Simulation summary

PBEsol run on CuBiPCl (Pmn21) finished: bulk modulus B_0 = 46 GPa
PBE run on InAlPAs (Pmm2) finished: bulk modulus B_0 = 64 GPa
GFN1-xTB (tight binding) run on CSi5 (Imm2) finished: bulk modulus B_0 = 113 GPa
r2SCAN run on AlSc2N3 (I4/mmm) finished: bulk modulus B_0 = 218 GPa
PET-OMat-S+D3(BJ) (machine-learned potential) run on Cs3Cl2Br (Immm) finished: bulk modulus B_0 = 13 GPa
LDA run on antifluorite Mg2Pb finished: bulk modulus B_0 = 42 GPa [experimental value: bulk modulus 38.6 GPa]
PET-OMAD-S (machine-learned potential) run on AuIn4 (Ccce) finished: bulk modulus B_0 = 55 GPa
PET-OMAD-S (machine-learned potential) run on InGaBAs3 (P3m1) finished: bulk modulus B_0 = 70 GPa
LDA run on 1T-SnS2 finished: bulk modulus B_0 = 42 GPa [experimental value: bulk modulus 27.9 GPa]
r²SCAN+rVV10 run on zinc-blende SnC finished: bulk modulus B_0 = 140 GPa
PET-OMat-S (machine-learned potential) run on YSc4N5 (I4/mmm) finished: bulk modulus B_0 = 182 GPa
PET-OMat-S (machine-learned potential) run on CuGaW2O8 (P2) finished: bulk modulus B_0 = 150 GPa
PET-OMat-S (machine-learned potential) run on Al3AsSb2 (Cm) finished: bulk modulus B_0 = 54 GPa
PW91 run on MgW2 (Fd-3m) finished: bulk modulus B_0 = 171 GPa
PBE run on Bi5Sb3 (R3m) finished: bulk modulus B_0 = 31 GPa
PET-OMat-S (machine-learned potential) run on theta-Ga2Cu finished: bulk modulus B_0 = 72 GPa